DFT results

Crystal; Symmetry; Case; Method; Remark; Result
LaCuAlSi2 (lanthanum copper aluminum silicide); I4mm; at the lattice parameters of LaPtAlSi2; r2SCAN; -; "mean nearest-neighbour distance 2.629 Å; average Cu-site bond length (5 nearest neighbors) 2.461 Å"
delafossite RhPdO2; -; uniaxial [11-20] strain of -3%, laterally clamped; r2SCAN; -; "mean nearest-neighbour distance 1.990 Å; minimum first-shell distance around O 1.983 Å; maximum first-shell bond length around oxygen 2.017 Å"
HgZn4STe4; R3m; +1% uniaxial strain along [1-100], other dimensions held; r2SCAN; -; "mean nearest-neighbour distance 2.582 Å; minimum first-shell distance around Te 2.634 Å; maximum first-shell bond length around tellurium 2.788 Å"
YAu2Si2 (yttrium gold silicide); I4/mmm; at the lattice parameters of YCu2Si2; r2SCAN; -; "mean nearest-neighbour distance 2.433 Å; average Au-site bond length (4 nearest neighbors) 2.429 Å"
Al2LaCu intermetallic; F-43m; at the lattice parameters of Mg2LaCu; r2SCAN; -; "mean nearest-neighbour distance 3.093 Å; average Al-site bond length (8 nearest neighbors) 3.093 Å"
mazorite (Ba3P2O8); -; shear strain of +4.5% between the [1-100] and [11-20] directions; r2SCAN; -; "mean nearest-neighbour distance 1.806 Å; minimum first-shell distance around P 1.537 Å; maximum first-shell bond length around phosphorus 1.554 Å"
TiCo2Pt intermetallic; P4/mmm; ε_biax = -2.25% in the (001) plane, all other strains zero; r2SCAN; doubtful; "mean nearest-neighbour distance 2.553 Å; minimum first-shell distance around Co 2.553 Å; maximum first-shell bond length around cobalt 2.615 Å"
NaLuRuH6 (sodium lutetium ruthenium hydride); F-43m; shear strain of +4.5% between the [110] and [001] directions; r2SCAN; -; "mean nearest-neighbour distance 1.848 Å; minimum first-shell distance around Ru 1.691 Å; maximum first-shell bond length around ruthenium 1.693 Å"
TaWSe3Te; P3m1; shear strain of +1.5% between the [0001] and [1-100] directions; r2SCAN+D3(BJ); -; "mean nearest-neighbour distance 2.593 Å; minimum first-shell distance around Ta 2.561 Å; maximum first-shell bond length around tantalum 2.768 Å"
MgSn2O3; Pmm2; on the lattice of MgZn2O3; r2SCAN; -; "mean nearest-neighbour distance 1.929 Å; average Sn-site bond length (4 nearest neighbors) 2.143 Å"
ordered HgGeP1.5Sb0.5; C2; at the lattice parameters of Hg2Ge2P3As; PBEsol; -; "mean nearest-neighbour distance 2.385 Å; average Sb-site bond length (4 nearest neighbors) 2.636 Å"
Fr2ZnF5; P4/mmm; +2% uniaxial strain along [110], other dimensions held; r2SCAN; -; "mean nearest-neighbour distance 2.238 Å; minimum first-shell distance around Fr 3.167 Å; maximum first-shell bond length around francium 3.325 Å"
scheelite-type SrMoO4; I4_1/a; ε_biax = +4.5% in the (100) plane, all other strains zero; r2SCAN; -; "mean nearest-neighbour distance 1.927 Å; minimum first-shell distance around Mo 1.778 Å; maximum first-shell bond length around molybdenum 1.782 Å"
Ag2Sn3; P-3m1; on the lattice of Ag2In3; r2SCAN; -; "mean nearest-neighbour distance 2.829 Å; mean first-shell distance ⟨R⟩ for the Sn site 3.106 Å"
CoIr3Sb4Te4; R3; ε_biax = +2.4% in the (0001) plane, all other strains zero; HSE06; -; "mean nearest-neighbour distance 2.663 Å; minimum first-shell distance around Te 2.656 Å; maximum first-shell bond length around tellurium 2.835 Å"
Au2In2BiSb (gold indium bismuth antimonide); P-4m2; ε_biax = +3% in the (001) plane, all other strains zero; r2SCAN; -; "mean nearest-neighbour distance 2.959 Å; minimum first-shell distance around Sb 3.081 Å; maximum first-shell bond length around antimony 3.481 Å"
MoPt3Al2; P4/mmm; on the lattice of MoRh3Al2; r2SCAN; -; "mean nearest-neighbour distance 2.585 Å; mean first-shell distance ⟨R⟩ for the Pt site 2.745 Å"
PdAuPtSn2 intermetallic; P3m1; at the lattice parameters of PdAuNiSn2; r2SCAN; -; "mean nearest-neighbour distance 2.643 Å; average Pt-site bond length (11 nearest neighbors) 2.828 Å"
MgPtAgIn intermetallic; F-43m; at the lattice parameters of MgPtCuIn; r2SCAN; -; "mean nearest-neighbour distance 2.763 Å; average Ag-site bond length (8 nearest neighbors) 2.763 Å"
Sn8S3Se4Te; R3m; on the lattice of Ge8S3Se4Te; r2SCAN; -; "mean nearest-neighbour distance 2.841 Å; mean first-shell distance ⟨R⟩ for the Sn site 2.853 Å"
FrRb2Ag3As2 (francium rubidium silver arsenide); R-3m; at the lattice parameters of FrRb2Ag3P2; r2SCAN; -; "mean nearest-neighbour distance 2.937 Å; average As-site bond length (3 nearest neighbors) 2.536 Å"
face-centered cubic Pd; -; ε_biax = +1.6% in the (110) plane, all other strains zero; r2SCAN; -; "mean nearest-neighbour distance 2.764 Å; minimum first-shell distance around Pd 2.764 Å; maximum first-shell bond length around palladium 2.808 Å"
CdSiN2; I-4m2; at the lattice parameters of CdCN2; r2SCAN; -; "mean nearest-neighbour distance 1.677 Å; average Si-site bond length (2 nearest neighbors) 1.552 Å"
cubic double perovskite Ba2ZnWO6; -; ε_biax = +3.6% in the (110) plane, all other strains zero; HSE06; -; "mean nearest-neighbour distance 2.150 Å; minimum first-shell distance around O 1.935 Å; maximum first-shell bond length around oxygen 2.271 Å"
Sn3Si7; I-4m2; +3% uniaxial strain along [110], other dimensions held; r2SCAN; -; "mean nearest-neighbour distance 2.496 Å; minimum first-shell distance around Sn 2.585 Å; maximum first-shell bond length around tin 2.761 Å"
NaSrAlF6 (sodium strontium aluminum fluoride); P312; -; HSE06; doubtful: two programs disagree under PBEsol; "mean nearest-neighbour distance 1.936 Å; average Al-site bond length (6 nearest neighbors) 1.818 Å"
CdCP2; P2_1/c; at the lattice parameters of HgCP2; r2SCAN+rVV10; -; "mean nearest-neighbour distance 1.855 Å; average Cd-site bond length (2 nearest neighbors) 2.551 Å"
CoAl2 intermetallic; I4/mmm; at the lattice parameters of RuAl2; r2SCAN; -; "mean nearest-neighbour distance 2.559 Å; average Co-site bond length (14 nearest neighbors) 2.772 Å"
FeCd2Ag; P4/mmm; +3% biaxial strain in the (001) plane, other dimensions held; PBEsol; -; "mean nearest-neighbour distance 2.854 Å; minimum first-shell distance around Ag 2.953 Å; maximum first-shell bond length around silver 2.996 Å"
Ti3Zr; P-6m2; on the lattice of Sc3Zr; PBEsol; -; "mean nearest-neighbour distance 3.087 Å; average Ti-site bond length (12 nearest neighbors) 3.184 Å"
ordered Mo0.375W0.625; Cmmm; at the lattice parameters of Ta3W5; r2SCAN; -; "mean nearest-neighbour distance 2.777 Å; average Mo-site bond length (8 nearest neighbors) 2.779 Å"
AgAlO2; P63/mmc; +3% uniaxial strain along [0001], other dimensions held; r2SCAN; -; "mean nearest-neighbour distance 1.992 Å; minimum first-shell distance around Al 1.930 Å; maximum first-shell bond length around aluminum 1.930 Å"